Calculated properties

HSE06-D3(BJ)//r2SCAN+rVV10 gives the reaction GeH3* + H* → GeH2* + H2(g) (elimination from an adsorbed fragment; the group's H leaves with the other site's H) at neighbouring atoms of two dimers in one row (Ge-GeH3 and Ge-H) on Ge(001)-(2×1):H surface, apart from the reacting sites (2.56 nm² surface cell) (remark: not checked against measurements; no saddle was found) a barrier height of 2.21 eV.
r2SCAN ΔSCF on r2SCAN+rVV10 geometries predicts that a Cl atom (bonded to Al and 2 Ru of the surface) of reacted SiH3Cl (split into SiH (on Ru), 2 × H (on Ru) and Cl (on Al and Ru)) on pristine RuAl(110) (adsorption density 1.00 nm⁻²) (remark: not checked against measurements; other products may be lower) has a BE(Cl 2p3/2) + Φ(adsorbate-free surface) − BE(Cl 2p3/2, Cl bonded to Si in SiH3Cl gas) of -2.66 eV, an initial-state contribution to the Cl 2p3/2 core-level shift relative to Cl bonded to Si in gas-phase SiH3Cl, with the work function of the adsorbate-free surface added of 0.90 eV and an electronic relaxation part of the work-function-corrected chlorine 2p3/2 XPS shift vs. Cl attached to Si in SiH3Cl vapour (Φ of the adsorbate-free surface added) of -3.56 eV.
harmonic transition-state theory on RPBE//rev-vdW-DF2 predicts that the reaction CH3C(CH3)CH3* → CH3C(CH2)CH3* + H* on Ru/Si-terminated CsCl-type RuSi(110) has a decadic logarithm of the forward rate coefficient in s⁻¹ at 200 °C of 10.8, a decadic logarithm of the forward rate coefficient in s⁻¹ at 300 °C of 11.3, a decadic logarithm of the forward rate coefficient in s⁻¹ at 400 °C of 11.8 and a 300 °C reverse rate constant per site at unit coverages, log10(k/s⁻¹) of 11.8.
RPBE ΔSCF on r2SCAN+rVV10 geometries predicts that an F atom (bonded to W, and to Ru of the surface; F-W 1.99 Å, F-surface Ru 2.25 Å; one of 3 alike) of intact adsorbed WF6 on bare Ru(0001) (coverage 0.99 per nm²) (remark: its lab check passed, but had no case like this) has a F 1s binding energy (referenced to the Fermi level, calibrated to one measured line) of 684.05 eV.